First-principles data

## ordered GaTe<sub>0.5</sub>Se<sub>0.5</sub> [P3m1], freestanding sheet, N = 3 layers
MS2 results
remark: doubtful: the run may have ended in a false, metastable or unconverged electronic or spin state
EA: 3.77 eV

## InGa<sub>2</sub>As<sub>2</sub>Sb [Cm], (0 1 0) surface, slab thickness = 6.3 Å
HSE06 results
EA: 4.43 eV

## cubic Cs<sub>2</sub>HfBr<sub>6</sub>, (1 1 1) surface, slab thickness = 12.4 Å
HSE12s results
EA: 2.52 eV

## CuZnAs [P63mc], (11-20) surface, 8.2 Å film
SCAN+rVV10 results
EA: 4.28 eV

## KNO<sub>2</sub> [P2<sub>1</sub>/c], (0 0 1) surface, slab thickness = 10.1 Å
HSE12s results
EA: 1.62 eV

## CuInS<sub>2</sub> [Pna2<sub>1</sub>], (0 1 0) surface, slab thickness = 7.7 Å
r2SCAN+D3(BJ) results
EA: 4.24 eV
experiment: CuInS2 (chalcopyrite, I-42d): electron affinity = 4.04 eV

## NaBaAgSnSe4 [I-4], (100) surface, 11.1 Å film
HSE06 results
EA: 3.88 eV

## ordered Cs<sub>0.5</sub>K<sub>0.5</sub>CdP [P-3m1], (11-20) surface, slab thickness = 8.8 Å
HLE17 results
EA: 2.83 eV

## Ba2Cu2Cd2S5 [C2/m], (100) surface, 19.9 Å film
optB88-vdW results
EA: 2.88 eV

## BaTlSb [P6<sub>3</sub>mc], (10-10) surface, slab thickness = 16.7 Å
WC results
EA: 2.37 eV

## ZnBi2F12 [P-1], sheet, 1 layer
HSE06+D3(BJ) results
EA: 7.58 eV

## PtSSe [Cm], freestanding sheet, 1L
r2SCAN+D3(BJ) results
remark: doubtful
EA: 4.86 eV

## Mg<sub>2</sub>ZnS<sub>2</sub>Se [Cmc2<sub>1</sub>], (1 0 0) surface, slab thickness = 11.9 Å
TM results
EA: 3.01 eV

## ordered Sn<sub>0.8</sub>Ge<sub>0.2</sub>Te [I4], (1 0 0) surface, slab thickness = 19.7 Å
HSE06 results
EA: 3.64 eV

## Li<sub>2</sub>BaAs<sub>2</sub> [I4/mmm], (1 0 0) surface, slab thickness = 6.7 Å
TM results
EA: 2.62 eV

## CrGaSe<sub>3</sub> [P2<sub>1</sub>/m], freestanding sheet, N = 2 layers
HISS results
EA: 4.55 eV